PBEsol gives Zn substituting for Si in chalcopyrite MgSiAs2 (I-42d) (1 in 10) a substitution energy of 1.52 eV.